The reaction GeH4(g) + H* → GeH3* + H2(g) (exchange with a surface group; the molecule's Ge atom gives one of its own H atoms to the leaving group, and takes the surface's) at a surface Si atom on hydrogen-terminated Si(001)-2×1 surface, in-plane strain +1.5% (positive = tensile) (surface supercell of 2.44 nm²) was studied in r2SCAN+rVV10 (remark: not checked against measurements; a lower path may exist), where its forward reaction barrier from the adsorbed state equals 2.13 eV, its ETS − E(separated reactants) equals 1.93 eV, its energy barrier of the reverse surface reaction, from adsorbed products equals 2.25 eV and its energetic span of the reaction path, desorption included (largest rise from any state to a later one) equals 2.13 eV.

Trimethylaluminium adsorbed on a full inhibitor layer of acetic acid (bound by AcOH → C2H3O2* + ½ H2; 7.4 per nm²), less one molecule per cell, on bare W(110) (1.48 nm² cell, gas at 10 Pa) was studied in transition-state theory on rev-vdW-DF2//r2SCAN+rVV10 (remark: not checked against measurements; a better pose may have been missed; the inhibitors move aside, over an unknown barrier; with estimated vibrations), where its common logarithm of the fraction of sites occupied by the intact molecule at equilibrium at 250 °C, disregarding reactions equals -14.7.

Within RPBE//rev-vdW-DF2, the reaction Ru(PhEt)(chd)* + O* → Ru(cyclo[CH2CHCHCHCHCH])(PhEt)* + OH* on Ru(0001) precovered with 5.0 O per nm² (1.59 nm² cell, PhEt: ethylbenzene, chd: 1,3-cyclohexadiene) is found to have an activation energy Ea (reference: reactants adsorbed separately) of 1.79 eV.

vapor-phase BF(NH₂) splitting into neutral BF and NH₂ fragments was studied in ωB97M-V//ωB97X-D3(BJ) (remark: not checked against measurements), where its BDE(0 K) equals 3.27 eV.

Within optB88-vdW//rev-vdW-DF2, the reaction CH3CH(CH2)NC(CH3)NCH(CH3)CH3* → CH3CH(CH3)NC(CH3)NC(CH2)CH3* + H* on Al-terminated θ-CuAl2(001) (remark: not checked against measurements) is found to have a reaction energy for separately adsorbed reactants and products of 0.29 eV.

vacant O site in amorphous In₂O₃ (180-atom cell, configuration 3, Fermi energy at the conduction band edge, ½O₂ reference) was studied in DD-PBE0 (remark: a learned potential made the glass; not checked against measurements), where its formation energy of the most stable site plus percolation barrier for migration, charge +2 equals 2.93 eV.

Within rev-vdW-DF2, CH₃CH* dissociation to CH₃C* + H* over Si-terminated HfSi(210) (lattice constants b < c < a) (remark: this method missed its lab check) is found to have a forward activation barrier from the adsorbed reactant of 1.05 eV.

Within rev-vdW-DF2, an ordered monolayer of the carboxylic acid C3H6O2 (R-COOH → RCOO* + ½ H2, R = ethyl) on pristine (0001) facet of Co (surface density 4.76 molecules per nm², 1 in each cell) (remark: not checked against measurements; uncertain by about 0.2 μB) is found to have an adsorbate-induced shift in the spin moment of the FM slab of 0.0 μB per molecule.

Within RPBE, carbon migration along a Σ5 [001](310) symmetric tilt grain boundary of bcc-Nb (remark: the same calculation in r2SCAN missed its lab check) is found to have a C_i migration barrier, [001] direction of 1.36 eV and a C_i migration barrier, [1-30] direction of 1.36 eV.

A Zn atom (neighbours O at 1.95, 2.00, 2.06 and 2.23 Å; nearest metal Zn at 2.73 Å; 1.96 Å from the defect) at an O vacancy (charge +1; the missing O was bonded to 1 Ga and 2 Zn; nearest metals Zn at 1.6 Å, Zn at 2.0 Å, Ga at 2.8 Å, Ga at 3.2 Å and Ga at 3.4 Å) in gallium zinc oxide (amorphous, 1 Ga per 1 Zn) was studied in LAK on r2SCAN geometries (remark: not checked against measurements; a learned potential made the glass; the isotropic part lacks core polarization; this form is never the stable one in HSE06), where its isotropic value of the ⁶⁷Zn hyperfine A tensor equals 104 MHz, its smallest-magnitude principal value of the ⁶⁷Zn hyperfine tensor equals 95.0 MHz, its intermediate-magnitude ⁶⁷Zn A-tensor principal component equals 97.0 MHz and its largest-magnitude ⁶⁷Zn A-tensor principal component equals 120 MHz.

the gas-phase dissociation Nb(OEt)5 → Nb(OEt)4 + OEt was studied in PBE0-D3(BJ)//ωB97X-D3(BJ) (remark: not checked against measurements; a structure keeps a stray imaginary mode), where its BDE(0 K) equals 3.66 eV.

Within r2SCAN+rVV10, the reaction SiH2Cl2(g) → SiHCl2* + H* (dissociative adsorption) at two neighbouring top atoms (bare C and bare C) on otherwise hydrogen-covered 4H-SiC(000-1) (surface supercell of 0.98 nm²) is found to have a Bader partial charge of the reacting silicon atom at the transition state of 2.70 e and a Bader partial charge of the reacting hydrogen atom at the transition state of -0.47 e.

the negative-ion formation pathway Cu(OAc) + e⁻ → OAc⁻ + Cu in the gas phase was studied in PBE0-D3(BJ)//ωB97X-D3(BJ) (remark: not checked against measurements), where its thermochemical threshold at 0 K equals 0.15 eV.

rock-salt MgO ((111) film clamped to the lattice of NbN, space group R-3m, pseudocubic axes a ≤ b ≤ c) was studied in r2SCAN+rVV10 (remark: not checked against measurements), where its a-axis lattice constant equals 4.309 Å, its unit-cell edge length b equals 4.309 Å, its unit-cell edge length c equals 4.309 Å, its formula unit volume Vfu equals 19.94 Å^3 and its max. cell-angle deviation from 90° equals 2.6 °.

The reaction Hf(OtBu)4 → C16H35HfO4* + H* (by C-H scission; Hf(OtBu)4 = tetrakis(tert-butoxo)hafnium) at a full inhibitor layer of acetylacetone (enol) (bound by Hacac → C5H7O2* + ½ H2; 2.7 per nm²) on clean (111) surface of copper (supercell area of 1.48 nm²) was studied in r2SCAN+rVV10 (remark: the inhibitors move aside, over an unknown barrier), where its atoms-in-molecules (AIM) charge of the reacting C atom at the transition state equals -0.18 e and its atoms-in-molecules (AIM) charge of the reacting H atom at the transition state equals -0.11 e.

Within r2SCAN on r2SCAN+rVV10 geometries, a Si atom (in C6H16NSi; bonded to 2 H and N, and to O of the surface) of reacted SiH3(NiPr2) (split into C6H16NSi (on Ga and O) and H (on Zn)) on bare amorphous InGaZnO₄ substrate (at a coverage of 0.86/nm²) (remark: one small patch, and a learned potential made the glass; other products may be lower) is found to have a Bader effective charge of silicon in the ground state of 2.87 e, an atoms-in-molecules (AIM) charge on Si with the core vacancy present and its charge counted of 2.46 e and an increase in the adsorbate's Bader electron population with the core hole (an overestimate of the charge transfer) of 0.32.